Computed values

compound & space group & case & functional & remark & result \\
\hline
the reaction SiI2OCH(CH2N(CH3)2)(CH3)* → SiIOCH(CH2N(CH3)2)(CH3)* + I* on Ni/Si-terminated NiSi(111) & - & - & optB88-vdW//rev-vdW-DF2 & the same calculation in rev-vdW-DF2 missed its lab check & activation barrier relative to the adsorbed reactant 0.10 eV \\
m-ZrO2(-111), initially bare, θ(HF) = 1.5 nm⁻² & - & 1.33 nm² cell & r2SCAN+rVV10 & from a provisional projection & arithmetic mean of the H-O ICOHP over added H atoms bonded to 1 O -9.33 eV; mean ICOBI per H–O bond, added H with 1 O neighbors 0.80 \\
aqueous reaction H2O + H15FOSi10 (SMILES O[Si]1(F)[SiH]2[SiH2][SiH]3[SiH2][SiH]([SiH2]2)[SiH2][SiH]1[SiH2]3) → H17FO2Si10 (SMILES O[Si](O)(F)[SiH]1[SiH2][SiH]2[SiH2][SiH2][SiH2][SiH]([SiH2]2)[SiH2]1) & - & undissociated molecules at 1 mol/L in pure water, no explicit solvent & LC-ωPBE-D3(BJ)/SMD//B3LYP-D4 & checked against only a few measurements & ΔG_rxn at 25 °C -62.8 kJ mol⁻¹ \\
a-InGaZnO (In:Ga:Zn = 2:1:3) & - & O atom (bonded to 1 In and 3 Zn at 1.87 to 2.31 Å), defect-free, quenched sample 1 & r²SCAN & such values missed their lab check; a learned potential made the glass & ¹⁷O quadrupolar coupling constant C_Q 2.28 MHz; quadrupolar asymmetry parameter η_Q 0.58 \\
amorphous In-Ga-Zn oxide (In:Ga:Zn = 3:1:1) & - & O atom (neighbours In at 2.06 Å (which has 5 O), In at 2.11 Å (4 O), In at 2.13 Å (5 O); 3.67 Å from the defect) at an O vacancy (charge +1; the missing O was bonded to 3 In; nearest metals In at 1.9 Å, In at 2.1 Å, In at 2.7 Å, Zn at 3.2 Å and In at 3.6 Å) & r²SCAN & a learned potential made the glass; this form is never the stable one in HSE06 & s-orbital spin population in the atom's PAW sphere 0.003 electrons; p-orbital spin population in the atom's PAW sphere 0.045 electrons \\
regular O atom near the a-Al2O3/a-InGaZnO4 interface & - & 5.1 Å into the amorphous Al2O3 from interface 1, total charge +1, reaction: O-H → H on another O, sought towards the channel's middle & r2SCAN + transition-state theory with a kT/h prefactor & one path at one site in one model; not checked against measurements & log₁₀ of the forward reaction rate (s⁻¹) including zero-point energy at 125 °C 7.4; log₁₀ of the forward reaction rate (s⁻¹) including zero-point energy at 400 °C 9.9; zero-point-corrected log10 of the reverse reaction rate in s⁻¹ at 125 °C 4.6; zero-point-corrected log10 of the reverse reaction rate in s⁻¹ at 400 °C 8.2 \\
clean GaN(10-10) surface & - & reaction Sc (adatom) + Ga (top layer) → Sc (top layer) + Ga (adatom) (an adatom's exchange into the top layer), 1.32 nm² cell & RPBE//r2SCAN+rVV10 & not checked against measurements & E_act 0.39 eV; reverse activation energy 2.00 eV \\
the reaction Ru(EtCp)(dmpd)* → Ru(dmpd)* + (EtCp)* on Ru(0001) precovered with 3.8 NH per nm² & - & 1.59 nm² cell, dmpd: 2,4-dimethylpentadienyl & harmonic transition-state theory on optB88-vdW//rev-vdW-DF2 & the same calculation in rev-vdW-DF2 missed its lab check on clean surfaces' barriers; any barrier to entering the layer is left out; the saddle is mainly another motion than the bond's breaking; may be too fast, as any rise to the separated fragments isn't counted & log10 of the reactive sticking probability at 300 °C, assuming no blocking by the layer -6.2 \\
m-HfO2 & - & scandium at the hafnium position, charge -1, no free-carrier scattering, 1e20 defects/cm³ & HSE06 (partly with r2SCAN force constants) + T-matrix and Boltzmann transport & the same calculation in r2SCAN missed its lab check on dopants that give free carriers; the defect's scattering is probably a little low; the host's anharmonic force constants fit less well than usual & average phonon-defect scattering rate at 1.5 THz 0.73 ns⁻¹; average phonon-defect scattering rate at 2 THz 2.2 ns⁻¹; average phonon-defect scattering rate at 3 THz 14 ns⁻¹; average phonon-defect scattering rate at 4 THz 42 ns⁻¹; average phonon-defect scattering rate at 6 THz 52 ns⁻¹; average phonon-defect scattering rate at 8 THz 46 ns⁻¹ \\
monoclinic InGaZnO4 & P2/m & antimony at the gallium position, Ga and Zn ordered in rows, charge +1, spin 1/2, about Cs symmetry, nucleus: O with 1 Ga at 1.91 Å, 2 Zn at 2.06 Å and 1 Sb at 2.15 Å, 2.15 Å from the atom with the most spin & HSE06 & this charge is never the stable one & p-orbital spin population in the atom's PAW sphere 0.050 electrons \\
single Cl-for-Ti substitution 4.0 Å under the terminating Al plane of Al3Ti(110) & - & Cl relaxes off the site & BEEF-vdW on rescaled rev-vdW-DF2 geometries & the same calculation in rev-vdW-DF2 missed its lab check on pure metals & formation energy of substitutional Cl on the Ti site relative to HCl(g) − 1/2 H2(g) and Ti(s) 3.32 eV \\
CH3CCH* on Cu(111) & - & - & detailed balance with unit sticking on RPBE//rev-vdW-DF2 & the same calculation in rev-vdW-DF2 missed its lab check on binding energies & common logarithm of the desorption rate coefficient k_des in s⁻¹ at 200 °C 12.3; common logarithm of the desorption rate coefficient k_des in s⁻¹ at 300 °C 13.1; common logarithm of the desorption rate coefficient k_des in s⁻¹ at 400 °C 13.6 \\